Simulation summary

Task: estimate the DFT-LDA result for a freestanding sheet of MnSeTe (P3m1) (3 layers thick).
Answer: density of states within about 0.2 eV of the Fermi level 0.697 states/eV per atom, spin polarisation near the Fermi level -42.32 %, largest spin moment on one atom 2.478 μB, magnetocrystalline anisotropy per area of the film (positive for an easy axis) 1.297 mJ/m² and orbital moment of the most magnetic element 0.050 μB

Q: What does GGA-PBEsol give for a (110)-cut slab of Zr2NbAg (approx. thickness 7 Å, Au instead of the outermost Ag)?
A: The density of states within about 0.2 eV of the Fermi level is 1.438 states/eV per atom.

Q: What does r2SCAN meta-GGA give for Mg5Sb(100) (Cmmm) (4.4-Å-thick slab)?
A: The density of states within about 0.2 eV of the Fermi level is 0.516 states/eV per atom.

Q: What does GGA-PBEsol give for the (11-20) surface of Pd2AuCuSn4 (P-3m1) (10.3 Å film)?
A: The density of states within about 0.2 eV of the Fermi level is 0.477 states/eV per atom.